Computed values

rock-salt MgO, N-Na pair (NO–NaMg), charge +3, spin 1/2, about C1 symmetry, nucleus: O with 6 Mg at 1.89 to 2.22 Å, 2.98 Å from the atom with the most spin by r²SCAN on HSE06 geometries (remark: in a test radical the isotropic part was over 25% off the all-electron value) -> isotropic ¹⁷O hyperfine coupling a -1.20 MHz, axial ¹⁷O hyperfine coupling b (A∥ = a + 2b) -1.58 MHz
corundum (Al2O3), Mg-Zr pair (MgAl–ZrAl), charge -1, spin 1/2, about C1 symmetry, nucleus: O with 2 Al at 1.78 to 1.89 Å, 1 Mg at 1.98 Å and 1 Zr at 2.15 Å, 2.15 Å from the atom with the most spin by DD-PBE0 on HSE06 geometries -> isotropic ¹⁷O hyperfine coupling a -5.22 MHz, axial ¹⁷O hyperfine coupling b (A∥ = a + 2b) -3.43 MHz, quadrupole coupling eQVzz/h of ¹⁷O 2.06 MHz, net spin on the atom (in its Voronoi cell) 0.038 electrons
monoclinic HfO2 (space group P21/c), Ta on Hf's site next to Y on Hf's site, charge +1, spin 1/2, about C1 symmetry, nucleus: O with 1 Ta at 1.90 Å, 1 Hf at 2.18 Å and 1 Y at 2.21 Å, 2.88 Å from the atom with the most spin by DD-PBE0 on HSE06 geometries -> isotropic ¹⁷O hyperfine coupling a -3.42 MHz, axial ¹⁷O hyperfine coupling b (A∥ = a + 2b) -3.40 MHz, quadrupole coupling eQVzz/h of ¹⁷O -0.84 MHz, net spin on the atom (in its Voronoi cell) 0.018 electrons
monoclinic ZrO2 (space group #14), Ca-vacancy pair (CaZr–VO), charge -1, spin 1/2, on the O site with 3 Zr at a mean 2.09 Å, about C1 symmetry, nucleus: O with 4 Zr at 2.16 to 2.27 Å, 2.21 Å from the atom with the most spin by HSE -> isotropic ¹⁷O hyperfine coupling a -5.80 MHz, axial ¹⁷O hyperfine coupling b (A∥ = a + 2b) -1.35 MHz, quadrupole coupling eQVzz/h of ¹⁷O -0.57 MHz, field-gradient asymmetry η 0.84, net spin on the atom (in its Voronoi cell) 0.009 electrons, net s spin on the atom (in its PAW sphere) 0.001 electrons
HfZrO4 (space group Pc), La on Zr's site next to interstitial H, polar orthorhombic phase, Hf and Zr in alternate (001) planes, charge -1, spin 1/2, about C1 symmetry, nucleus: O with 2 Zr at 2.02 to 2.24 Å, 1 Hf at 2.09 Å and 1 H at 2.12 Å, 2.24 Å from the atom with the most spin by HSE (remark: this charge is never the stable one) -> isotropic ¹⁷O hyperfine coupling a -6.83 MHz, axial ¹⁷O hyperfine coupling b (A∥ = a + 2b) -2.70 MHz, quadrupole coupling eQVzz/h of ¹⁷O 1.94 MHz, field-gradient asymmetry η 0.46, net spin on the atom (in its Voronoi cell) 0.049 electrons, net s spin on the atom (in its PAW sphere) 0.001 electrons
beta-Ga2O3, Ca-Hf pair (CaGa–HfGa), charge +1, spin 1/2, on the Ga site with 6 O at a mean 2.00 Å and the Ga site with 6 O at a mean 2.00 Å, about C1 symmetry, nucleus: O with 3 Ga at 1.86 to 1.95 Å, 2.75 Å from the atom with the most spin by HSE -> isotropic ¹⁷O hyperfine coupling a -8.83 MHz, axial ¹⁷O hyperfine coupling b (A∥ = a + 2b) -7.89 MHz, quadrupole coupling eQVzz/h of ¹⁷O 6.72 MHz, field-gradient asymmetry η 0.14, net spin on the atom (in its Voronoi cell) 0.042 electrons, net s spin on the atom (in its PAW sphere) 0.001 electrons